{"formula": "vacancy-compensated Gd-doped Pca2₁ HfO₂, Gd on 6.25% of cation sites and vacancies on 1.56% of O sites", "case": "(111) layer under equibiaxial strain of -3%, one Hf₃₀Gd₂O₆₃ special quasi-random cell, domain-wall-free switching through Pbcm with oxygen displaced across the cation layers", "xc": "PBEsol", "remark": "not checked against measurements", "switching barrier [meV per formula unit]": 139.1, "energy of the reversed state relative to the start, with the dopants left in place [meV per formula unit]": 11.8, "spontaneous polarization (half the charge switched along c) [μC/cm²]": 65.9}